Simulation summary

orthorhombic RuSnSi$_2$As$_5$ (Pbca, no. 61) by r2SCAN+rVV10 → V/N 20.7 Å^3/atom
rhombohedral CoPd$_3$S(02$\bar{2}$1) surface (R$\bar{3}$c, no. 167) by GGA-PBEsol → surface energy per unit area 1.33 J m-2
Th2Tc3Fe (C2/m), u: 6.3, double counting: fixed, kelvin: 600 by PBEsol+DMFT at 600 K with U = 6.3 eV and a fixed double counting → minimum of the magnetic-ion character at the VBM and at the CBM (DMFT, 0 if gapless or if the gap is set by a wide band) 0.00 %
monoclinic HfW$_2$O$_6$ (P2$_1$/c, no. 14) by r²SCAN → mass per unit volume 10.27 g/cm³, energy relative to competing phases 22 meV atom⁻¹
monoclinic TcCCl$_7$ (P2$_1$/c, no. 14) by r2SCAN+rVV10 → largest atomic magnetic moment 1.85 Bohr magnetons, μ_0M_s 0.00 T, ferromagnetic stabilization energy relative to the lowest competing magnetic order -2 meV per magnetic atom
triclinic Sr$_4$SnO$_5$ (P$\bar{1}$, no. 2) by r²SCAN → mass per unit volume 5.24 g/cm³, energy relative to competing phases 72 meV atom⁻¹, crystal binding energy relative to isolated atoms 5.10 eV/atom
triclinic Ba$_2$CaY$_2$C$_3$ (P$\bar{1}$, no. 2) by r²SCAN → mass per unit volume 3.59 g/cm³, energy relative to competing phases 53 meV atom⁻¹, crystal binding energy relative to isolated atoms 4.90 eV/atom, DOS(E$_F$) 0.55 per eV per atom
SrLa2Re4O12 (Pm) by HSE → largest atomic magnetic moment 1.20 Bohr magnetons, μ_0M_s 0.00 T, ferromagnetic stabilization energy relative to the lowest competing magnetic order -414 meV per magnetic atom